Simulation summary

Calculations on W on C's site in 4H-SiC (space group P63mc) (4H polytype, hexagonal (h) C site, neutral, W relaxed off the site, like an interstitial beside a vacancy, averaged over directions) with HSE06 (partly with r²SCAN force constants) + T-matrix and Boltzmann transport (remark: the same calculation in r2SCAN missed its lab check; from a small supercell, whose images affect the defect strongly) yield a threshold defect concentration (lowering the lattice thermal conductivity at 300 K by 10%) of 6e+17 cm⁻³ and a threshold defect concentration (lowering the lattice thermal conductivity at 300 K by 50%) of 1.5e+19 cm⁻³.